{"formula": "Al4SnSb2Se", "sg": "I-42m", "xc": "MACE-MPA-0 (machine-learned potential)", "bulk modulus [GPa]": 52}
{"formula": "CuAs2O6", "sg": "P-1", "xc": "vdW-DF", "net magnetization [μB per atom]": 0.11}
{"formula": "ordered PbMg2S0.5Se2.5", "sg": "P3m1", "case": "same cell size and shape as Pb2Cd4SSe5", "xc": "DFT-r2SCAN", "hole eff. mass (directional harmonic avg.) [m0]": 1.381}
{"formula": "Zn2CrSe4", "sg": "P-42m", "xc": "r2SCAN+rVV10", "largest single-site spin moment (m_max) [Bohr magnetons]": 2.279}